At the r2SCAN level, neutral B in an interstitial position in CrRu2Co (P4/mmm, no. 123) (32 atoms/cell) (remark: doubtful) shows a maximum displacement of a host atom from its unrelaxed position of 0.194 angstrom.
According to r2SCAN, neutral interstitial Nb in ordered Nb2In0.5Ga0.5C (P-6m2, no. 187) (32 atoms/cell) has a maximum displacement of a host atom from its unrelaxed position of 1.811 angstrom.
At the r2SCAN level, a neutral Ca antisite on the Ni site in CaNi2In2 (I4/mmm, no. 139) (25 atoms/cell) shows a maximum displacement of a host atom from its unrelaxed position of 0.947 angstrom.
At the r2SCAN level, neutral Cu in an interstitial position in MnCr2GeS6 (R3, no. 146) (30 atoms/cell) shows a maximum displacement of a host atom from its unrelaxed position of 0.280 angstrom.
According to r2SCAN, a neutral O vacancy (next to 2 Ni) in BiInNi2O6 (R3, no. 146) (40 atoms/cell) has a maximum displacement of a host atom from its unrelaxed position of 0.264 angstrom.
At the r2SCAN level, a neutral N vacancy in AcZn2VN4 (I-42m) (32-atom cell) shows a maximum displacement of a host atom from its unrelaxed position of 0.107 angstrom.
At the r2SCAN level, a neutral N-on-Cr antisite in NbCrN (P4/nmm) (24-atom cell) shows a maximum displacement of a host atom from its unrelaxed position of 0.190 angstrom.
At the r²SCAN+rVV10 level, a neutral Nb interstitial in Nb2CSe2 (P-3m1) (35-atom cell) shows a maximum displacement of a host atom from its unrelaxed position of 0.085 angstrom.
At the r2SCAN level, neutral O in an interstitial position in NiAg8 (I4/mmm, no. 139) (27 atoms/cell) shows a maximum displacement of a host atom from its unrelaxed position of 0.315 angstrom.
According to PBEsol, a neutral O vacancy (site 6 of 6) in Gd5V2O12 (C2, no. 5) (38 atoms/cell) has a maximum displacement of a host atom from its unrelaxed position of 0.300 angstrom.
According to HSE06, a neutral S interstitial in Zn6S2SeTe3 (Cm) (36-atom cell) has a maximum displacement of a host atom from its unrelaxed position of 1.055 angstrom.
At the r2SCAN level, a neutral O interstitial in Ti2VO5 (C2/c) (32-atom cell) shows a maximum displacement of a host atom from its unrelaxed position of 2.008 angstrom.